{"formula": "Ca3AlN3", "sg": "P6_3/m, No. 176", "case": "neutral N vacancy (V_N), nitrogen chemical potential at its upper limit", "xc": "r²SCAN", "defect formation energy [eV]": 2.42}
{"formula": "BaGdCuO2(BO3)", "sg": "P4bm", "case": "neutral O vacancy, O-rich", "xc": "r²SCAN", "defect formation energy [eV]": 3.15}
{"formula": "rutile GeO2", "sg": "P42/mnm", "case": "neutral O vacancy, O-rich", "xc": "HSE06", "defect formation energy [eV]": 4.93}
{"formula": "La5PdSe4", "sg": "I4/mmm", "case": "neutral Se vacancy, Se-rich", "xc": "r²SCAN+rVV10", "defect formation energy [eV]": 5.10}